crystal & space group & theory & remark & largest atomic moment [μB] & magnetisation [T] & size of the spin polarisation at Fermi level [%] & lead of parallel spins over the best other order [meV per magnetic atom] \\
\hline
Nb3Te2I6 & P3m1 & r2SCAN+D4 & the magnetic order is undecided & 0.32 & 0.03 & 83 & 0.0 \\
ScTiSb & Pnma & r2SCAN+rVV10 & - & 1.08 & 0.00 & 0.00 & -12 \\